{"formula": "Fe2Lu3Si3", "sg": "Cmcm", "xc": "r2SCAN", "shear modulus of elasticity [GPa]": 82.5, "Young's modulus (Y) [GPa]": 195}